DFT results

r2SCAN predicts that Pd3Ag (space group Pm-3m) has an energy of formation of -0.03 eV per atom.

r2SCAN gives Ti7WCu8P12 (space group Pm) an energy of formation of -0.69 eV per atom.

HSE06 gives BiMn3(IO3)(SeO3)7 (space group P1) a computed band gap of 1.92 eV.

PBEsol gives Ir4CuB3 (space group I4/mcm) a bulk modulus of 284 GPa.

r²SCAN+rVV10 gives a (20-1)-oriented surface of La3NTe3 (space group C2/m) a surface energy of 0.65 J/m².

r2SCAN gives Ca3SbN (space group Cmcm) a shear modulus of 33 GPa and a Young's modulus of 82 GPa.

HSE06 gives KNdCuWO6 (space group P2_1) a volume of 13.4 Å³ per atom.

r2SCAN gives Ti5V4C6 (space group C2/m) (no spin) an energy of formation of -0.78 eV per atom.

r²SCAN+rVV10 predicts that a (201)-oriented surface of As2O5 (space group P4_12_12) has a surface energy of 0.98 J/m².

HSE06 gives RbScTeSe (space group R3m) a computed band gap of 1.65 eV.

PBEsol gives CoPt2Al2 (space group I4/mmm) a volume of 13.2 Å³ per atom.

HSE06 with spin-orbit coupling where it matters, at 300 K predicts that MgBe4Se2S3 (space group P3m1) has a density-of-states mass of the holes in HSE06 of 0.98 mₑ.

rev-vdW-DF2 predicts that Cs2Zr6Te9 (space group P-62m) has an energy of formation of -0.92 eV per atom.

r2SCAN gives Co16Al14SiB (space group Cm) a largest atomic moment of 0.64 μB, a magnetisation of 0.00 T and a size of the spin polarisation at Fermi level of 0.00 %.

r2SCAN gives Pt8Sb (space group I4/mmm) a net moment of 0.00 μB per atom.

r2SCAN predicts that CsLuAu2Sb2 (space group P6_3/mmc) has a bulk modulus of 44 GPa.

HSE06 predicts that Bi3O4(NO3)2 (space group P2) has a computed least direct gap of 1.68 eV and a computed band gap with spin-orbit coupling of 1.46 eV.

r2SCAN predicts that Ca9In2O12 (space group P1) has a net moment of 0.00 μB per atom.

r²SCAN+rVV10 predicts that In4Se5S (space group I-4m2) has an energy of formation of -0.67 eV per atom.

r²SCAN+rVV10 predicts that HgCd35Te28Se8 (space group P-4m2) has a density of 5.84 g/cm³, an energy above competing phases of 40 meV/atom and a cohesive energy of 2.44 eV/atom.

r2SCAN predicts that a (111)-oriented surface of Sc2ZrTaOs4 (space group P4/mmm) has a work function of 3.95 eV.

r2SCAN gives RuIrZn6 (space group Fm-3m) a density of 10.58 g/cm³, an energy above competing phases of 43 meV/atom, a cohesive energy of 2.96 eV/atom and a states at Fermi level of 0.51 per eV per atom.

r²SCAN+rVV10 gives Sc6S7 (space group R-3) an energy of formation of -2.15 eV per atom.

r2SCAN predicts that a (121)-oriented surface of Cs4TlPb2BiF12 (space group P-1) has a semilocal ionisation energy of 5.23 eV and a semilocal electron affinity of 1.96 eV.

r2SCAN predicts that a (001)-oriented surface of Ta4GaPb2 (space group I4/mmm) has a surface energy of 0.11 J/m².

r²SCAN+rVV10 gives BaGe6 (space group R-3m) a net moment of 0.00 μB per atom.

r2SCAN gives La3Th2Ge3 (space group P6_3/mcm) a density of 7.78 g/cm³, an energy above competing phases of 84 meV/atom, a cohesive energy of 5.15 eV/atom and a states at Fermi level of 0.80 per eV per atom.

r2SCAN gives TaCoNi2 (space group Cmcm) a largest atomic moment of 1.05 μB, a magnetisation of 0.00 T, a size of the spin polarisation at Fermi level of 0.00 % and a lead of parallel spins over the best other order of -31.7 meV per magnetic atom.

HSE06 gives PtW8O23 (space group P1) a volume of 14.2 Å³ per atom.

r2SCAN gives Al2N (space group P3m1) an energy of formation of -0.99 eV per atom.

r2SCAN gives Mn7Pd9 (space group I4/mmm) a bulk modulus of 146 GPa.

r2SCAN predicts that CaLa2HfO6 (space group P2_1/c) has a volume of 14.4 Å³ per atom.